At the DD-r2SCAN level, the complex formed by an Al-for-Si substitution and an O monovacancy in sinoite (Si₂N₂O) (in its lowest form at each charge) (remark: not checked against measurements) shows a transition level above valence band (+1/-1) of 2.98 eV, a pressure coefficient of the transition level's height above the valence band (+1/-1) of -22 meV/GPa and a pressure coefficient of the transition level's depth below the conduction band (+1/-1) of 85 meV/GPa.